[PBEsol ΔSCF on r2SCAN+rVV10 geometries] pristine copper (111) substrate, surface Cu atom (bonded to 9 Cu, and to Si of the adsorbate; level with the adsorbate-free surface's top heavy atom; Cu-Cu 2.49 to 2.58 Å, Cu-adsorbate Si 2.83 Å) beside reacted SiHCl3 (split into Cl2HSi (on Cu) and Cl (on Cu)), coverage = 1.14/nm2 (remark: its lab check passed, but had no case like this; other products may be lower): BE(Cu 2p3/2) relative to the Fermi edge with single-line experimental calibration = 932.60 eV, ΔE_B(Cu 2p3/2) relative to the substrate line = -0.21 eV